First-principles data

bismuth oxide (Bi2O3) [Fd-3m, cubic] by r2SCAN+rVV10 => hole self-trapping energy 0.60 eV, depth of the self-trapped hole's level 1.51 eV
GaAl4As5 [Cmc21] by r2SCAN+rVV10 => density 4.04 g/cm³, energy above competing phases 9 meV/atom, cohesive energy 3.90 eV/atom
Mg5OsTe36O78 [P3, trigonal] by r2SCAN meta-GGA => volume 14 Å³/atom
Li3AsSe4 [I-42m, tetragonal] by r2SCANh => computed band gap 2.4 eV
W4Sb(N2)(N3)23 [P1] by HSE06+D3 => formation energy 0.7 eV/atom
Hf2Te3 [I-4m2, tetragonal] by rev-vdW-DF2 => volume 30 Å³/atom
CsLi2NdAs2 [P-3m1, trigonal] by HSE06 hybrid DFT (remark: 4f levels left out) => computed band gap 1.2 eV
sodium bismuth sulfide (NaBiS2) [Fd-3m, cubic] by r2SCAN+rVV10 => static permittivity that screens a point charge 49.0
NaY3Sc4Si3Te [P4/nmm, tetragonal] by r2SCAN meta-GGA => elongation of the equilibrium shape 1, flatness of the equilibrium shape 4.61, share of the equilibrium shape on its main form of face 71 %, mean surface energy of the equilibrium shape 0.47 J/m², formation energy of a 5 nm particle -0.643 eV per atom, sphericity of the equilibrium shape 0.64
lithium tetrasilicate (Li2Si4O9) [P2_1/c, monoclinic] by HSE06 hybrid DFT => computed least direct gap 7.35 eV
YMnGe(11-20) slab [P-62m, hexagonal] by r2SCAN meta-GGA => adsorption energy of H by r2SCAN -1.00 eV, adsorption energy of N by r2SCAN -2.27 eV, adsorption energy of H less that of N by r2SCAN 1.27 eV
PtSi15O32 [C2/m] by DFT (PBEsol) => bulk modulus 290 GPa
Pb5Ir3O14 [R-3m, rhombohedral] by r2SCAN meta-GGA => volume 13 Å³/atom
OsGaAl(111) slab [Fdd2, orthorhombic] by r2SCAN meta-GGA (remark: may be polar) => surface energy 2.1 J/m2
Hf3NiPt2AlSnSb [Imm2, orthorhombic] by r2SCAN meta-GGA => volume 20 Å³/atom
Li3Ta8Os3Ir5Sn5Ge3(012) slab [Pmm2, orthorhombic] by r2SCAN meta-GGA (remark: perhaps lowered by a distortion) => surface energy 2.2 J/m2